Calculated properties

Ca2Sc2Bi2P (I4/mmm) by r2SCAN+rVV10 → plasma frequency 2.32 eV, RMS Fermi velocity 3.07 ×10⁵ m/s, figure of merit ρ_0λ 30.6 ×10⁻¹⁶ Ω m², lowest Drude plasma frequency 0.92 eV, max. plasma freq. 2.76 eV, product of bulk resistivity and mean free path (ρ_0λ) along the optimal axis 21.7 ×10⁻¹⁶ Ω m²
Hf2RuAu (P4/mmm) by r2SCAN → plasma frequency 5.04 eV, RMS Fermi velocity 5.37 ×10⁵ m/s, figure of merit ρ_0λ 10.9 ×10⁻¹⁶ Ω m², lowest Drude plasma frequency 4.74 eV, max. plasma freq. 5.18 eV, product of bulk resistivity and mean free path (ρ_0λ) along the optimal axis 10.4 ×10⁻¹⁶ Ω m²